Simulation summary

At the HSE06 on r²SCAN geometries level, a Ga atom (bonded to 4 O; 3.73 Å from the defect) at interstitial H (charge -1; as a hydroxyl; nearest metals Ga at 2.4 Å, Ga at 2.5 Å, Zn at 2.5 Å, Ga at 2.8 Å and In at 2.8 Å) in amorphous InGaZnO4 (cooled at 3 K/ps) (remark: such values missed their lab check; a learned potential made the glass; the structure isn't a minimum in HSE06; metals trap two of the electrons, and in HSE06 such forms are almost never as stable as charge +1; includes a lasting rearrangement of the glass) shows a NQCC C_Q for Ga-71 of 11.0 MHz.